Computed values

According to HSE06 on r²SCAN+rVV10 geometries, polar orthorhombic (Pca21) HfO2 with Al on 12.5% of the cation sites and F on 6.25% of the anion sites (stress-free, one quasi-random Hf28Al4O60F4 cell, uniform polarization reversal with oxygen crossing the cation planes, through Pbcm) (remark: a more distorted form of the stress-free polar phase is lower) has a calculated electronic band gap (at the transition state) of 5.7 eV.

At the HSE06 on r²SCAN+rVV10 geometries level, zincblende Ga₀.₇₅Sc₀.₂₅N with 8.33% Lu cation substitution (zero external stress, random alloy modelled by one Ga₃₂Sc₁₂Lu₄N₄₈ SQS) (remark: this method missed its lab check) shows a calculated electronic band gap (counting any defect levels) of 3.5 eV.

At the HSE06 on r²SCAN+rVV10 geometries level, germanium-doped Hf₀.₅Zr₀.₅O₂, antipolar orthorhombic phase (Pbca), dopant concentration 6.25% of cation sites (film constrained in plane to the (001) net of the polar phase, biaxially strained by -1%, own lowest-energy orientation, alloy modeled by one Hf₁₅Zr₁₅Ge₂O₆₄ SQS) (remark: not checked against measurements) shows a calculated electronic band gap (counting any defect levels) of 5.1 eV.

According to HSE06 on r²SCAN+rVV10 geometries, perovskite (SrTiO₃)_4 containing 1 Sr-site La and 1 Ti-site Al (most energetically favorable configuration examined, (001) film with +3% biaxial misfit strain, symmetry P1) (remark: not checked against measurements; for one orientation of the dopants) has a calculated electronic band gap of 3.8 eV.

According to HSE06 on r²SCAN+rVV10 geometries, Pca2₁ Hf₀.₅Zr₀.₅O₂ with 3.12% Ba on cation sites, compensated by vacancies on 1.56% of O sites (zero external stress, random alloy modelled by one Zr₁₆Hf₁₅BaO₆₃ SQS) (remark: not checked against measurements) has a calculated electronic band gap (counting any defect levels) of 5.4 eV.

At the HSE06 on r²SCAN+rVV10 geometries level, Pca2₁ ZrO₂ with 6.25% Zn on cation sites, compensated by vacancies on 3.12% of O sites (zero external stress, random alloy modelled by one Zr₃₀Zn₂O₆₂ SQS) (remark: not checked against measurements) shows a calculated electronic band gap (counting any defect levels) of 5.1 eV.

At the r²SCAN+rVV10 level, wz-GaN:Zn,Ge with 8.33% Zn and 8.33% Ge as percentages of all cation sites (zero external stress, random alloy modelled by one Ga₄₀Zn₄Ge₄N₄₈ SQS) (remark: the same calculation in HSE06 missed its lab check) shows a calculated electronic band gap (counting any defect levels) of 1.7 eV.

At the HSE06 on r²SCAN+rVV10 geometries level, Ti-doped rocksalt Al₀.₇₅Sc₀.₂₅N with Ti on 12.5% of cation sites and charge-compensating cation vacancies on 4.17% (zero external stress, random alloy modelled by one Al₂₈Sc₁₂Ti₆N₄₈ SQS) (remark: this method missed its lab check) shows a calculated electronic band gap (counting any defect levels) of 1.4 eV.

According to HSE06 on r²SCAN+rVV10 geometries, the monoclinic P21/c phase of ZrO₂ with 3.12 cat.% Si and an uncompensated O-vacancy site fraction of 3.12% (zero external stress, random alloy modelled by one Zr₃₁SiO₆₂ SQS) (remark: not checked against measurements) has a calculated electronic band gap (counting any defect levels) of 1.5 eV.

According to HSE06 on r²SCAN+rVV10 geometries, a 4-layer stack of InSe in AbbA BccB CaaC AccA stacking (sites lettered from the bottom, anions in capitals) (remark: not checked against measurements) has a calculated electronic band gap of 1.5 eV.

According to r²SCAN+rVV10, a rutile cell of 8 TiO₂ formula units in which hafnium replaces 1 of the titanium atoms (coherent (110) epilayer on SnO₂ substrate, SG Cm) (remark: not checked against measurements; functionals give different space groups; for one orientation of the dopants) has a calculated electronic band gap of 2.6 eV.

At the DFT-PBEsol level, Ti-doped monoclinic HfO₂ (P21/c) with 6.25% of cation sites substituted (film constrained in plane to the (111) net of the polar phase, biaxially strained by -1%, own lowest-energy orientation, alloy modeled by one Hf₃₀Ti₂O₆₄ SQS) (remark: not checked against measurements; the monoclinic phase is strongly distorted) shows a calculated electronic band gap (counting any defect levels) of 3.2 eV.

At the r²SCAN+rVV10 level, RP Sr₂TiO₄ ((001) film coherently strained to SrVO₃, space group I4/mmm) (remark: not checked against measurements) shows a calculated electronic band gap of 2.5 eV.

At the DFT-HSE06 level, ZrO₂ in the tetragonal P42/nmc structure with Co replacing 3.12% of the cations, charge-balanced by vacancies on 1.56% of the O sites (zero external stress, random alloy modelled by one Zr₃₁CoO₆₃ SQS) (remark: not checked against measurements) shows a calculated electronic band gap (counting any defect levels) of 4.6 eV.

At the DFT-HSE06 level, monoclinic ZrO₂ of space group P21/c doped with Ta at a 6.25% cation-site fraction and N at a 3.12% anion-site fraction (zero external stress, random alloy modelled by one Zr₃₀Ta₂O₆₂N₂ SQS) (remark: not checked against measurements) shows a calculated electronic band gap (counting any defect levels) of 4.8 eV.

At the HSE06 on r²SCAN+rVV10 geometries level, wurtzite AlN with B on 8.33% of the cation sites ((0001) film at -3% biaxial strain, one quasi-random Al44B4N48 cell) (remark: this method missed its lab check) shows a calculated electronic band gap (counting any defect levels) of 6.0 eV.